Computed values

GGA-PBE run on trigonal Zr2HfN3 [P-3m1, No. 164] finished: density of states within about 0.4 eV of the Fermi energy = 0.270 states/eV per atom
GGA-PBEsol run on trigonal In9ScLa2 [P-3m1, No. 164], (0001) biaxial strain, ε = +2% finished: relative change in the (0001) interplanar spacing = -1.459 %
HSE run on rhombohedral Al2PAs [R3m, No. 160], pressurized to 0.5 GPa finished: theoretical smallest direct gap = 2.957 eV
HSEsol run on orthorhombic MoW2Si6 [C222, No. 21], +2.4% axial strain in the [100] direction finished: theoretical bandgap = 0.34 eV
PET-OMAD-S (machine-learned potential) run on orthorhombic tungsten hemicarbide [Pnnm, No. 58] finished: ΔH_f = -0.08 eV atom⁻¹ [measured: W2C (phase not stated): formation enthalpy -26.359 kJ/mol (298 K)]
DFT-LDA run on hexagonal lanthanum trichloride, (0001) biaxial strain, ε = -2.4% finished: average electronic part of the relative permittivity = 4.048, directionally averaged long-wavelength refractive index = 2.012, n_e − n_o = 0.082 [measured: unstrained LaCl3 (hexagonal, P63/m): electronic permittivity 3.71 (single crystal, in the basal plane, IR reststrahlen reflection fit), refractive index 1.9]
GGA-PBEsol run on ScInN2 [P4/mmm], +0.5% uniaxial strain along [110] finished: atomic volume = 12.0 A^3/atom
GGA-PBEsol run on siderite (iron(II) carbonate) [R-3c, No. 167], (11-20) biaxial strain, ε = -2% finished: relative change in the (11-20) interplanar spacing = 1.977 %
WC run on rhombohedral RuLaSrBaO6 [R3, No. 146] finished: magnetic moment per atom = 0.30 μB/atom
PBE+D3(BJ) run on In3Ga5TeSe7 [Cm], +1.6% biaxial strain in the (100) plane finished: total energy per atom referenced to zero strain = 3.465 meV per atom, mean biaxial stress (tension positive) = 1.338 GPa
DFT-LDA run on trigonal MoWSe2Te2 [P3m1, No. 156] finished: m_h* (harmonic average over directions) = 1.039 m0
r²SCAN run on hexagonal ZnHgS2 [P6_3mc, No. 186], +2.25% axial strain in the [1-100] direction finished: length of lattice vector a = 4.032 Å, lattice parameter c = 26.36 Å, theoretical density = 6.005 g cm⁻³, mean nearest-neighbour (NN) spacing = 2.391 Å, shortest S–X distance (X in the first shell) = 2.315 Å, maximum distance from S to its first-shell neighbors = 2.548 Å
GGA-PBEsol run on InGaSe2, sheet, +1.5% biaxial strain in its plane finished: lowest optical phonon frequency at Γ (imaginary shown as negative) = 44.32 1/cm
optB86b-vdW run on tetragonal Sn3CdPb2Te6 [P4/mmm, No. 123], +1% axial strain in the [110] direction finished: atomic volume = 32.5 A^3/atom
PBE+U run on monoclinic Fe7BiO12 [Cm, No. 8] finished: maximum site-projected spin moment = 4.270 μB
GGA-PBEsol run on orthorhombic iron monoboride [Pnma, No. 62], -4.5% [100] uniaxial strain, lateral dimensions fixed finished: theoretical bandgap = 0.00 eV [measured: unstrained FeB (Pnma): band gap 0 eV (a metal, no gap)]
GGA-PBE run on trigonal GaScN2 [P3m1, No. 156], constrained to the AlGaN2 lattice finished: mean nearest-neighbour (NN) spacing = 1.904 Å, ⟨d_NN⟩ (Sc site, 4-fold coordination) = 1.977 Å
DFT-LDA run on SnPbGe2 [P-4m2], +1.5% uniaxial strain along [100], other dimensions held finished: density of states within about 0.2 eV of the Fermi energy = 0.072 states/eV per atom, total energy per atom referenced to zero strain = 1.785 meV per atom, longitudinal stress in uniaxial tension (+) or compression (−) = 1.345 GPa
rigid-ion Morse (force field) run on trigonal ZnMgO2 [P3m1, No. 156], (0001) biaxial strain, ε = +1% finished: total energy per atom referenced to zero strain = 1.041 meV per atom, mean biaxial stress (tension positive) = 1.338 GPa
GGA-PBEsol run on monoclinic Bi2Ag [P2_1/m, No. 11] finished: Bi-site bond distance averaged over the first neighbor shell = 3.117 Å
GGA-PBE run on C54-titanium disilicide, ε_biax = +3% in the (010) plane, all other strains zero finished: mean nearest-neighbour (NN) spacing = 2.612 Å, shortest Ti–X distance (X in the first shell) = 2.629 Å, maximum distance from Ti to its first-shell neighbors = 2.818 Å
SevenNet-0 (machine-learned potential) run on monoclinic Ti2WHfO8 [Pm, No. 6] finished: lowest optical phonon frequency at Γ (imaginary shown as negative) = -153.3 1/cm
SevenNet-l3i5 (machine-learned potential) run on LiScFe2O4 [P4/mmm], at 2 GPa finished: atomic volume = 11.1 A^3/atom
r²SCAN run on rhombohedral Cr4ZrN5 [R-3m, No. 166] finished: density of states within about 0.2 eV of the Fermi energy = 0.110 states/eV per atom, spin polarization near E_F = -39.33 %, maximum site-projected spin moment = 2.889 μB
PBE+SOC run on monoclinic IrTiSi2 [P2_1/m, No. 11], +2.25% axial strain in the [001] direction finished: density of states within about 0.2 eV of the Fermi energy = 0.606 states/eV per atom
GGA-PBE run on HfTi3Ge2Si6 [P2], at 6 GPa finished: length of lattice vector a = 4.856 Å, lattice parameter b = 8.320 Å, lattice parameter c = 4.961 Å, theoretical density = 6.038 g cm⁻³, mean nearest-neighbour (NN) spacing = 2.565 Å, shortest Si–X distance (X in the first shell) = 2.547 Å
PBE+D3(BJ) run on InSb3STe2Se3 [Cm] (remark: doubtful: the gap is so narrow that the bands may be crossed or inverted) finished: theoretical bandgap = 0.03 eV
GFN1-xTB (tight binding) run on hexagonal Mo3WS6Se2 [P-6m2, No. 187] (remark: doubtful: it relaxed to a cell whose proportions differ from the given one's by over 8%) finished: m_h* (harmonic average over directions) = 1.175 m0, isotropic shear modulus μ (Hill approximation) = 27.92 GPa, aggregate Young's modulus Y (VRH) = 71.48 GPa, second-order elastic constant C11 = 157.3 GPa, second-order elastic constant C12 = 37.27 GPa
GGA-PBE run on orthorhombic Ti2ZrBa3O9 [Amm2, No. 38] finished: length of lattice vector a = 12.12 Å, lattice parameter b = 5.907 Å, lattice parameter c = 5.961 Å, theoretical density = 5.781 g cm⁻³, mean nearest-neighbour (NN) spacing = 2.115 Å, shortest Ba–X distance (X in the first shell) = 2.787 Å
DFT-LDA run on tetragonal CuNiTi [I4mm, No. 107], -1% axial strain in the [110] direction finished: length of lattice vector a = 3.048 Å, lattice parameter c = 7.753 Å, theoretical density = 7.843 g cm⁻³, mean nearest-neighbour (NN) spacing = 2.480 Å, shortest Cu–X distance (X in the first shell) = 2.504 Å, maximum distance from Cu to its first-shell neighbors = 2.583 Å
SCC-DFTB (tight binding) run on elemental silicon-III, (001) biaxial strain, ε = -1% finished: total energy per atom referenced to zero strain = 2.567 meV per atom, mean biaxial stress (tension positive) = -2.260 GPa
GGA-PBE run on hexagonal SiGe [P6_3/mmc, No. 194] finished: compression modulus = 72 GPa